Calculated properties

## BaIn2(P2O7)2 (C2/c)
DFT (r2SCAN) results
electronic part of the relative permittivity (εel): 2.76
ionic contribution to the dielectric constant: 7.00
RI: 1.66
n_max − n_min: 0.024
reflectivity below the band gap: 0.062
αel: 24.9 Å³ per formula unit

## CsAgBr₂ (cesium silver bromide) (Cmcm, orthorhombic), holes in the valence band
HSE06 + spin-orbit coupling results
maximum power factor per unit relaxation time (PF/τ) at 300 K: 22 ×10¹⁰ W/(m K² s)
maximum power factor per unit relaxation time (PF/τ) at 600 K: 42 ×10¹⁰ W/(m K² s)
maximum power factor per unit relaxation time (PF/τ) at 900 K: 56 ×10¹⁰ W/(m K² s)

## calcite-type FeBO₃
r2SCAN+U results
remark: without LO-TO splitting
highest phonon wavenumber at q = 0 (without LO–TO splitting): 1228 cm-1

## enargite-type Cu₃PSe₄
r2SCAN + spin-orbit coupling results
remark: The undoped crystal's own electrons and holes change the coefficient by 10 μV/K or more up to 10¹⁹ per cm³ at 600 K and up to 10²⁰ at 900 K, and the second set's often at heavier doping and lower temperature too. Those values, of which some even have their sign reversed, hang on the gap, and on giving electrons and holes the same relaxation time. r2SCAN usually makes a gap too narrow. HSE06 gives these bands a gap of 1.02 eV
undoped conductivity σ along lattice vector a divided by scattering time τ at 300 K: 0.0030 ×10¹⁸ per Ω m s
undoped conductivity σ along lattice vector a divided by scattering time τ at 600 K: 0.20 ×10¹⁸ per Ω m s
undoped conductivity σ along lattice vector a divided by scattering time τ at 900 K: 1.2 ×10¹⁸ per Ω m s
intrinsic σ/τ along b at 300 K: 0.0021 ×10¹⁸ per Ω m s
intrinsic σ/τ along b at 600 K: 0.11 ×10¹⁸ per Ω m s
intrinsic σ/τ along b at 900 K: 0.55 ×10¹⁸ per Ω m s

## TiRuRhAl (F-43m), holes
HSE06 + spin-orbit coupling results
Seebeck coefficient S at T = 300 K and doping concentration 1e+18 cm⁻³: 410 μV/K
Seebeck coefficient S at T = 300 K and doping concentration 1e+19 cm⁻³: 228 μV/K
Seebeck coefficient S at T = 300 K and doping concentration 1e+20 cm⁻³: 95 μV/K
Seebeck coefficient S at T = 300 K and doping concentration 1e+21 cm⁻³: 25 μV/K

## K2ThF6 (P-62m), holes
r2SCAN + spin-orbit coupling results
remark: The holes are so heavy that they may hop rather than move in bands, which the calculation assumes
Seebeck coefficient S at T = 300 K and doping concentration 1e+18 cm⁻³: 774 μV/K
Seebeck coefficient S at T = 300 K and doping concentration 1e+19 cm⁻³: 576 μV/K
Seebeck coefficient S at T = 300 K and doping concentration 1e+20 cm⁻³: 378 μV/K
Seebeck coefficient S at T = 300 K and doping concentration 1e+21 cm⁻³: 184 μV/K

## ZnBeO₂ (zinc beryllium oxide) (I4̄2d, tetragonal), temp. 300 K
DFT (r2SCAN) results
phonon frequency at 50% of cumulative κ_lat (grain size 100 nm): 107 cm-1
phonon frequency at 90% of cumulative κ_lat (grain size 100 nm): 450 cm-1

## Cs₂MnTiSe₄ (cesium manganese titanium selenide) (Fddd, orthorhombic), temp. 300 K
r2SCAN+rVV10 results
ω at 50% κph accumulation: 33 cm-1
ω at 90% κph accumulation: 137 cm-1